First-principles data

Si5C3 (space group R3m), -1% uniaxial strain along [0001] | r2SCAN | N(E) within ~0.2 eV of E_F 0.146 states/eV per atom | elastic strain energy 1.758 meV per atom | uniaxial stress (tension positive) -3.973 GPa
tetragonal In₂Al (space group P4/mmm, no. 123) | SOGGA | N(E) within ~0.2 eV of E_F 0.435 states/eV per atom | free-carrier plasma energy averaged over all directions 9.647 eV | bare in-plane plasma frequency ω_p,ab 9.423 eV | bare c-axis plasma frequency ω_p,c 10.08 eV | ρ_0λ averaged over transport directions 7.461 10⁻¹⁶ Ω m² | ρ_0λ within the basal plane 7.742 10⁻¹⁶ Ω m²
tetragonal Hf₃RuZn₂ (space group P4/mmm, no. 123) | TM | N(E) within ~0.2 eV of E_F 0.293 states/eV per atom
SnGe (space group P3m1), at 4.5 GPa | WC | N(E) within ~0.2 eV of E_F 0.146 states/eV per atom
3R-TaS2 (space group R3m), -2% biaxial strain in the (0001) plane | rVV10 | N(E) within ~0.2 eV of E_F 0.775 states/eV per atom | average electron speed at the Fermi level 2.607 10⁵ m/s | elastic strain energy 12.95 meV per atom | half-trace of the in-plane stress tensor (compression negative) -5.371 GPa
cubic Ba₂TiTaO₆ (space group Fm3̄m, no. 225) | HSE06 | N(E) within ~0.2 eV of E_F 0.193 states/eV per atom
hexagonal TiCu₂ (space group P6/mmm, no. 191) | HSE06 | N(E) within ~0.2 eV of E_F 0.546 states/eV per atom | average electron speed at the Fermi level 5.245 10⁵ m/s
tetragonal Pd₅SiP (space group P4/mmm, no. 123) | HSE06 | N(E) within ~0.2 eV of E_F 0.349 states/eV per atom
orthorhombic CaLaSi₂ (space group Amm2, no. 38) | BLYP | N(E) within ~0.2 eV of E_F 0.722 states/eV per atom | average electron speed at the Fermi level 2.747 10⁵ m/s
CaCu2Sn2 (space group C2/m), -1.5% uniaxial strain along [001] | OFR2 | N(E) within ~0.2 eV of E_F 0.377 states/eV per atom | elastic strain energy 1.391 meV per atom | uniaxial stress (tension positive) -1.408 GPa
orthorhombic TaMo₂VSi₄ (space group Pmm2, no. 25) | PBEsol | N(E) within ~0.2 eV of E_F 0.583 states/eV per atom | Voigt–Reuss–Hill shear modulus 51.29 GPa | isotropic Young's modulus in the Voigt–Reuss–Hill (VRH) scheme 141.6 GPa | Poisson's ratio (Hill) 0.380 | longitudinal sound speed in the polycrystalline material 5.851 km s⁻¹ | aggregate shear-wave velocity V_S 2.572 km s⁻¹
tetragonal Ti₂Cu₂Si₂AsP (space group P4mm, no. 99) | LAK | N(E) within ~0.2 eV of E_F 0.252 states/eV per atom
hexagonal MgAl₅ (space group P6̄2m, no. 189), cell parameters taken from MgGa₅ | LDA (VWN) (remark: doubtful) | N(E) within ~0.2 eV of E_F 0.427 states/eV per atom
tetragonal Nb₃TiMo₄ (space group P4/mmm, no. 123) | HSEsol | N(E) within ~0.2 eV of E_F 0.720 states/eV per atom
MoPd3 (space group I4/mmm) | r2SCAN | N(E) within ~0.2 eV of E_F 0.715 states/eV per atom | average electron speed at the Fermi level 4.041 10⁵ m/s | Voigt–Reuss–Hill shear modulus 94.39 GPa | isotropic Young's modulus in the Voigt–Reuss–Hill (VRH) scheme 249.2 GPa | stiffness matrix element C11 309.0 GPa | stiffness matrix element C12 205.4 GPa
Pb2AsI (space group R3m) | MS2 | N(E) within ~0.2 eV of E_F 0.059 states/eV per atom
rhombohedral Ag₅Sn (space group R32, no. 155), (101̄0) plane strained biaxially by +2.4% | r2SCAN+D3(BJ)-ATM | N(E) within ~0.2 eV of E_F 0.255 states/eV per atom | elastic strain energy 8.204 meV per atom | half-trace of the in-plane stress tensor (compression negative) 3.032 GPa
Ca3AuN (space group Pm-3m), +1.2% uniaxial strain along [001] | PBEsol | N(E) within ~0.2 eV of E_F 0.509 states/eV per atom | elastic strain energy 1.039 meV per atom | uniaxial stress (tension positive) 1.233 GPa
tetragonal Ni₃CuAl₂ (space group P4/mmm, no. 123) | HSEsol+SOC | N(E) within ~0.2 eV of E_F 0.298 states/eV per atom
niobium gallium carbide MAX phase (space group P6₃/mmc, no. 194), (101̄0) plane strained biaxially by +0.8% | GAM | N(E) within ~0.2 eV of E_F 0.408 states/eV per atom | elastic strain energy 1.793 meV per atom | half-trace of the in-plane stress tensor (compression negative) 2.804 GPa
orthorhombic Ca₂MnO₃ (space group Immm, no. 71) | PBEsol | N(E) within ~0.2 eV of E_F 0.149 states/eV per atom | spin polarization near E_F -27.72 % | largest atomic spin magnetic moment 2.608 Bohr magnetons
tetragonal Hf₂WB₂ (space group P4/mbm, no. 127) | r2SCAN | N(E) within ~0.2 eV of E_F 0.418 states/eV per atom
tetragonal TiNi₃Al₂ (space group P4/mmm, no. 123) | PBEsol | N(E) within ~0.2 eV of E_F 0.822 states/eV per atom
NaMoCl6 (space group R-3), +1% uniaxial strain along [0001] | r2SCAN | N(E) within ~0.2 eV of E_F 0.597 states/eV per atom | spin polarization near E_F 100 % | largest atomic spin magnetic moment 0.838 Bohr magnetons | elastic strain energy 0.148 meV per atom | uniaxial stress (tension positive) 0.202 GPa